Calculations on scandium gallium aluminum oxide (ScGaAl₂O₆) in P3̄m1 with SevenNet-l3i5+D3(BJ) (machine-learned potential) yield an elastic constant C44 of 122.5 GPa, a Poisson's ratio (Hill average) of 0.300, a longitudinal speed of sound in a polycrystal of 8.791 km/s, a transverse speed of sound in a polycrystal of 4.700 km/s and an elastic Debye temperature of 723.4 K.
With PET-OMat-S (machine-learned potential), we obtain for B₂Al₃P₅ in R3m an elastic constant C44 of 52.54 GPa, a Poisson's ratio (Hill average) of 0.251, a Vickers hardness (empirical estimate) of 8.989 GPa, a longitudinal speed of sound in a polycrystal of 8.476 km/s, a transverse speed of sound in a polycrystal of 4.887 km/s and an elastic Debye temperature of 626.4 K.
Calculations on barium hafnium tantalum oxide (BaHfTa₂O₈) in P3̄m1 with CHGNet 0.3.0 (machine-learned potential) yield an elastic constant C44 of 6.72 GPa, a Poisson's ratio (Hill average) of 0.410, a longitudinal speed of sound in a polycrystal of 3.176 km/s, a transverse speed of sound in a polycrystal of 1.240 km/s and an elastic Debye temperature of 157.8 K.
Calculations on HgCd2S2Se in P3m1 with Stillinger-Weber (force field) yield an elastic constant C44 of 29.06 GPa, a Poisson's ratio (Hill average) of 0.268, a longitudinal speed of sound in a polycrystal of 4.085 km/s, a transverse speed of sound in a polycrystal of 2.299 km/s and an elastic Debye temperature of 257.4 K.
Calculations on intermetallic ScPtAu₂ in P4/mmm (on the lattice of ScPtPd2) with SevenNet-0 (machine-learned potential) yield an elastic constant C44 of 46.58 GPa, a Poisson's ratio (Hill average) of 0.417, a longitudinal speed of sound in a polycrystal of 4.080 km/s, a transverse speed of sound in a polycrystal of 1.541 km/s and an elastic Debye temperature of 206.0 K.
With SevenNet-l3i5 (machine-learned potential), we obtain for SrPdCl6 in R-3 an elastic constant C44 of 7.01 GPa, a Poisson's ratio (Hill average) of 0.390, a longitudinal speed of sound in a polycrystal of 2.826 km/s, a transverse speed of sound in a polycrystal of 1.201 km/s and an elastic Debye temperature of 135.7 K.
With PET-OMat-S+D3(BJ) (machine-learned potential), we obtain for Al2TeO6 in P-31m an elastic constant C44 of 204.1 GPa, a Poisson's ratio (Hill average) of 0.208, a longitudinal speed of sound in a polycrystal of 9.038 km/s, a transverse speed of sound in a polycrystal of 5.488 km/s and an elastic Debye temperature of 854.9 K.
Calculations on ordered GaP₀.₈₇₅Sb₀.₁₂₅ in I4̄2m with PET-OMat-S (machine-learned potential) yield an elastic constant C44 of 57.41 GPa, a Poisson's ratio (Hill average) of 0.230, a Vickers hardness (empirical estimate) of 6.892 GPa, a longitudinal speed of sound in a polycrystal of 5.527 km/s, a transverse speed of sound in a polycrystal of 3.275 km/s and an elastic Debye temperature of 386.2 K.
Calculations on intermetallic Fe₄CoIn₂ in R3̄m with MACE-MPA-0 (machine-learned potential) yield an elastic constant C44 of 42.69 GPa, a Poisson's ratio (Hill average) of 0.330, a longitudinal speed of sound in a polycrystal of 4.912 km/s, a transverse speed of sound in a polycrystal of 2.473 km/s and an elastic Debye temperature of 340.8 K.
Calculations on intermetallic RbMg₄Bi₃ in P4/mmm with PET-OMAD-S+D3(BJ) (machine-learned potential) yield an elastic constant C44 of 11.31 GPa, a Poisson's ratio (Hill average) of 0.269, a longitudinal speed of sound in a polycrystal of 2.934 km/s, a transverse speed of sound in a polycrystal of 1.650 km/s and an elastic Debye temperature of 176.5 K.
With PET-OMAD-S (machine-learned potential), we obtain for HgZnSSe in R3m an elastic constant C44 of 18.85 GPa, a Poisson's ratio (Hill average) of 0.343, a longitudinal speed of sound in a polycrystal of 3.627 km/s, a transverse speed of sound in a polycrystal of 1.772 km/s and an elastic Debye temperature of 206.3 K.
Calculations on Ga4Al2As3Bi3 in P3m1 (on the lattice of Ga4Al2As3Sb3) with PET-OMAD-S (machine-learned potential) yield an elastic constant C44 of 20.31 GPa, a Poisson's ratio (Hill average) of 0.340, a longitudinal speed of sound in a polycrystal of 3.747 km/s, a transverse speed of sound in a polycrystal of 1.847 km/s and an elastic Debye temperature of 209.2 K.
With PET-MAD-S 1.6 (machine-learned potential), we obtain for barium platinum palladium phosphide (Ba₂Pt₂Pd₂P₃) in I4̄m2 an elastic constant C44 of 42.16 GPa, a Poisson's ratio (Hill average) of 0.318, a longitudinal speed of sound in a polycrystal of 4.260 km/s, a transverse speed of sound in a polycrystal of 2.199 km/s and an elastic Debye temperature of 268.6 K.
Calculations on Ga2Al2BAs5 in R3m with SevenNet-0 (machine-learned potential) yield an elastic constant C44 of 26.01 GPa, a Poisson's ratio (Hill average) of 0.306, a Vickers hardness (empirical estimate) of 4.439 GPa, a longitudinal speed of sound in a polycrystal of 4.844 km/s, a transverse speed of sound in a polycrystal of 2.562 km/s and an elastic Debye temperature of 306.8 K.
Calculations on magnesium cadmium fluoride (MgCd₂F₆) in P3̄1m with CHGNet 0.3.0 (machine-learned potential) yield an elastic constant C44 of 27.25 GPa, a Poisson's ratio (Hill average) of 0.377, a longitudinal speed of sound in a polycrystal of 4.735 km/s, a transverse speed of sound in a polycrystal of 2.105 km/s and an elastic Debye temperature of 294.5 K.
With SevenNet-l3i5 (machine-learned potential), we obtain for manganese cobalt germanide (MnCoGe) in I4mm (remark: doubtful: it relaxed to a cell whose proportions differ from the given one's by over 8%) an elastic constant C44 of 82.88 GPa, a Poisson's ratio (Hill average) of 0.335, a longitudinal speed of sound in a polycrystal of 4.734 km/s, a transverse speed of sound in a polycrystal of 2.360 km/s and an elastic Debye temperature of 338.9 K.
Calculations on intermetallic Co₂Ni in P3̄m1 with MACE-MPA-0 (machine-learned potential) yield an elastic constant C44 of 93.39 GPa, a Poisson's ratio (Hill average) of 0.279, a longitudinal speed of sound in a polycrystal of 6.207 km/s, a transverse speed of sound in a polycrystal of 3.435 km/s and an elastic Debye temperature of 513.2 K.
With MACE-MPA-0 (machine-learned potential), we obtain for scandium iron gallium germanide (Sc₂FeGa₄Ge₂) in I4/mmm an elastic constant C44 of 35.40 GPa, a Poisson's ratio (Hill average) of 0.290, a longitudinal speed of sound in a polycrystal of 4.921 km/s, a transverse speed of sound in a polycrystal of 2.675 km/s and an elastic Debye temperature of 342.4 K.
Calculations on zinc tin oxide (ZnSnO₃) in R32 with rigid-ion Morse (force field) yield an elastic constant C44 of 74.51 GPa, a Poisson's ratio (Hill average) of 0.296, a longitudinal speed of sound in a polycrystal of 6.140 km/s, a transverse speed of sound in a polycrystal of 3.306 km/s and an elastic Debye temperature of 492.0 K.
Calculations on AsAl₂CNO in R3̄m with MACE-MPA-0+D3(BJ) (machine-learned potential) yield an elastic constant C44 of 71.26 GPa, a Poisson's ratio (Hill average) of 0.323, a longitudinal speed of sound in a polycrystal of 7.991 km/s, a transverse speed of sound in a polycrystal of 4.085 km/s and an elastic Debye temperature of 605.1 K.
With DFT (PBEsol), we obtain for strontium vanadium fluoride (SrVF₆) in Fm3̄m an elastic constant C44 of 6.45 GPa, a largest spin moment on one atom of 0.825 μB and a Poisson's ratio (Hill average) of 0.336.
Calculations on Ga3AlN3P in R3m with SevenNet-l3i5+D3(BJ) (machine-learned potential) yield an elastic constant C44 of 49.94 GPa, a Poisson's ratio (Hill average) of 0.319, a Vickers hardness (empirical estimate) of 8.495 GPa, a longitudinal speed of sound in a polycrystal of 6.517 km/s, a transverse speed of sound in a polycrystal of 3.361 km/s and an elastic Debye temperature of 477.9 K.
With optB88-vdW, we obtain for intermetallic LiNbOsSn in F4̄3m an elastic constant C44 of 94.32 GPa, a Poisson's ratio (Hill average) of 0.314, a longitudinal speed of sound in a polycrystal of 5.006 km/s, a transverse speed of sound in a polycrystal of 2.609 km/s and an elastic Debye temperature of 343.8 K.
Calculations on intermetallic IrCu₁₂Ga₃ in P4/mmm with SevenNet-0 (machine-learned potential) yield an elastic constant C44 of 30.40 GPa, a Poisson's ratio (Hill average) of 0.411, a longitudinal speed of sound in a polycrystal of 4.016 km/s, a transverse speed of sound in a polycrystal of 1.560 km/s and an elastic Debye temperature of 226.2 K.